{"compound": "amorphous mixed oxide of indium, gallium and zinc in the atomic proportions 2:1:1", "system": "O vacancy holding one H (charge 0; as H on metal; the missing O was bonded to 1 In, 1 Ga and 1 Zn; nearest metals Ga at 1.7 Å, Zn at 1.9 Å, In at 2.5 Å, In at 3.7 Å and In at 3.9 Å)", "method": "DFT-HSE06", "remark": "not checked against measurements; a learned potential made the glass; it may ionize in a larger cell", "energy with respect to the mean of the two adjacent charge states (positive means this state is never stable) [eV]": 2.05}
{"compound": "InGaZnO₄ with an amorphous structure", "system": "O vacancy (charge +1; the missing O was bonded to 2 In, 1 Ga and 1 Zn; nearest metals Zn at 2.2 Å, In at 2.2 Å, In at 2.4 Å, Ga at 2.8 Å and Zn at 3.2 Å)", "method": "DFT-HSE06", "remark": "not checked against measurements; a learned potential made the glass; it may ionize in a larger cell", "energy with respect to the mean of the two adjacent charge states (positive means this state is never stable) [eV]": 1.41}
{"compound": "amorphous Ga-Zn-O with Ga:Zn = 1:1", "system": "interstitial H (charge 0; as H on metal; nearest metals Zn at 1.7 Å, Zn at 2.4 Å, Ga at 2.6 Å, Zn at 2.9 Å and Ga at 3.0 Å)", "method": "DFT-HSE06", "remark": "not checked against measurements; a learned potential made the glass", "ΔE vs. mean of neighbouring charge states (positive if this form is never stable, hydride at -1 only) [eV]": 1.94}
{"compound": "amorphous In-Ga-Zn oxide (In:Ga:Zn = 5:1:6)", "system": "interstitial H (charge 0; as H on metal; nearest metals Zn at 1.7 Å, In at 2.3 Å, In at 2.5 Å, In at 3.1 Å and Zn at 3.2 Å)", "method": "DFT-HSE06", "remark": "not checked against measurements; a learned potential made the glass; the structure isn't a minimum in HSE06", "ΔE vs. mean of neighbouring charge states (positive if this form is never stable, hydride at -1 only) [eV]": 2.04}
{"compound": "amorphous mixed oxide of indium, gallium and zinc in the atomic proportions 1:2:1", "system": "O vacancy with one H 2.0 Å away (charge 0; as H on metal; the missing O was bonded to 2 Ga and 1 Zn; the metals nearest to the vacant site are Ga at 1.6 Å, Zn at 2.1 Å, Ga at 2.3 Å, Ga at 3.1 Å and Zn at 3.1 Å)", "method": "DFT-HSE06", "remark": "not checked against measurements; a learned potential made the glass", "energy with respect to the mean of the two adjacent charge states (positive means this state is never stable) [eV]": 1.62}
{"compound": "amorphous In-Ga-O with In:Ga = 3:1", "system": "O vacancy (charge +1; the missing O was bonded to 1 In and 2 Ga; nearest metals Ga at 1.7 Å, In at 2.1 Å, Ga at 2.1 Å, Ga at 3.2 Å and In at 3.2 Å)", "method": "DFT-HSE06", "remark": "not checked against measurements; a learned potential made the glass", "energy with respect to the mean of the two adjacent charge states (positive means this state is never stable) [eV]": 1.11}
{"compound": "amorphous In-Ga-Zn oxide (In:Ga:Zn = 1:3:6)", "system": "O vacancy holding one H (charge 0; as H on metal; the missing O was bonded to 1 Ga and 3 Zn; nearest metals Zn at 1.8 Å, Zn at 2.0 Å, Ga at 2.2 Å, Zn at 2.5 Å and Zn at 3.2 Å)", "method": "DFT-HSE06", "remark": "not checked against measurements; a learned potential made the glass", "energy with respect to the mean of the two adjacent charge states (positive means this state is never stable) [eV]": 1.03}